- cubic GaP, Cr dopant on a Ga site, charge 0, spin 3/2, about C3v symmetry, nucleus: P with 3 Ga at 2.35 to 2.38 Å and 1 Cr at 2.36 Å, 2.36 Å from the atom with the most spin, mean of 3 alike: HSE06 hybrid DFT spin-up minus spin-down electron count in the atom's Voronoi cell -0.114 electrons, s contribution to the site's PAW-sphere spin magnetisation -0.011 electrons, Np↑ − Np↓ in the atom's PAW sphere -0.093 electrons, d-projected spin magnetization within the atom's PAW sphere 0.012 electrons
- HfZrO4 (Pc), Al on Zr's site next to Ti on Hf's site, polar orthorhombic phase, Hf and Zr in alternate (001) planes, charge -2, spin 1/2, about C1 symmetry, nucleus: Ti with 6 O at 2.02 to 2.20 Å, part of the defect and with the most spin: PBEsol on HSE06 geometries spin-up minus spin-down electron count in the atom's Voronoi cell 0.791 electrons
- zinc-blende InP (F-43m, no. 216), P-on-In antisite defect adjacent to a P-on-In antisite defect, charge +1, spin 1/2, about C1 symmetry, nucleus: P with 1 P at 2.23 Å and 3 In at 2.59 to 2.64 Å, 4.1 Å from the atom with the most spin: PBEsol on HSE06 geometries (remark: this charge is never the stable one) spin-up minus spin-down electron count in the atom's Voronoi cell 0.069 electrons
- monoclinic ZrO2 (P21/c, no. 14), Si dopant on a Zr site adjacent to a Sr dopant on a Zr site, charge -1, spin 1/2, about C1 symmetry, nucleus: Zr with 7 O at 2.07 to 2.28 Å, 2.17 Å from the atom with the most spin: HSE06 hybrid DFT (remark: this charge is never the stable one) spin-up minus spin-down electron count in the atom's Voronoi cell -0.001 electrons, s contribution to the site's PAW-sphere spin magnetisation -0.001 electrons, d-projected spin magnetization within the atom's PAW sphere -0.003 electrons
- zircon (ZrSiO4), P dopant on a Si site adjacent to the H interstitial, charge -1, spin 1/2, about C1 symmetry, nucleus: Si with 4 O at 1.62 to 1.63 Å, 3.01 Å from the atom with the most spin: r2SCAN on HSE06 geometries (remark: this charge is never the stable one) spin-up minus spin-down electron count in the atom's Voronoi cell 0.001 electrons
- 4H-SiC (P63mc, no. 186), Ti dopant on a Si site adjacent to the O interstitial, 4H polytype, charge -1, spin 1/2, on the quasi-cubic site of Si, about Cs symmetry, nucleus: Si with 4 C at 1.87 to 1.89 Å, 5.21 Å from the atom with the most spin: DD-PBE0 on HSE06 geometries (remark: this charge is never the stable one; sensitive to the k-mesh) spin-up minus spin-down electron count in the atom's Voronoi cell 0.007 electrons
- wurtzite GaN (P63mc), Ca on Ga's site next to Sc on Ga's site, charge +1, spin 1, about Cs symmetry, nucleus: Ga with 4 N at 1.93 to 1.95 Å, 4.66 Å from the atom with the most spin, mean of 2 alike: DD-PBE0 on HSE06 geometries spin-up minus spin-down electron count in the atom's Voronoi cell 0.004 electrons
- diamond cubic Si, substitutional Au adjacent to the Na interstitial, charge +1, spin 1/2, about Cs symmetry, nucleus: Si with 3 Si at 2.33 to 2.36 Å and 1 Au at 2.42 Å, with the most spin, mean of 2 alike: HSE06 hybrid DFT (remark: the ground state is unsure) spin-up minus spin-down electron count in the atom's Voronoi cell 0.183 electrons, s contribution to the site's PAW-sphere spin magnetisation 0.008 electrons, Np↑ − Np↓ in the atom's PAW sphere 0.071 electrons, d-projected spin magnetization within the atom's PAW sphere 0.002 electrons